Calculated properties

Q: What does rVV10 give for a sheet of Hf2TaS3Te3 (Cm) (2 layers) (remark: doubtful)?
A: The vacuum work function is 4.76 eV.

Task: estimate the LDA result for Co substituting for Ta in TaTe4 (Cccm) (1 in 8) (remark: doubtful: it includes the strain energy of another functional's geometry).
Answer: energy of substitution 2.13 eV

Q: What does r2SCAN+rVV10 give for TiCo (Pnma)?
A: The atomic volume is 12.9 Å³ per atom.

Q: What does GGA-PBEsol give for Mo replacing P ($\mathrm{Mo_{P}}$) in CuPN$_2$ (I-42d) (10% Mo doping) (remark: doubtful: differences from other cells or methods may come from unequal k-meshes, smearings or other settings)?
A: The maximum local spin moment is 0.500 Bohr magnetons.

Task: estimate the HSE06 result for Be replacing Mg ($\mathrm{Be_{Mg}}$) in MgO$_2$ (Pa-3) (substitution level 1/16).
Answer: unit cell dimension a 4.798 Å, average bond length at the dopant site (6 nearest neighbors) 1.909 Å and atomic volume change ΔΩ/Ω$_0$ -2.168 %

Task: estimate the GGA-PBEsol result for the (010) surface plane of TaAs$_2$ (C2/m) (6.7 Å thick) (remark: doubtful).
Answer: vacuum work function 4.66 eV

Q: What does BEEF-vdW give for a neutral Zn interstitial in ZnIn5Te8 (C2) (28-atom cell, from the pure elements) (remark: doubtful: it includes the strain energy of another functional's geometry)?
A: The E$_f$ is 0.48 eV.

Q: What does GGA-PBEsol give for Hf substituting for Ti (site 1 of 2) in Ti4SnC2Se (P-6m2) (1 in 16)?
A: The density of states within about 0.4 eV of the Fermi energy is 0.415 states/eV per atom.